Calculated properties

Compound & Space group & Theory & Theoretical VBM–CBM gap [eV] \\
\hline
Pb$_{5}$S$_{2}$Se$_{2}$Te & C2/m & evGW0@r²SCAN & 0.78 \\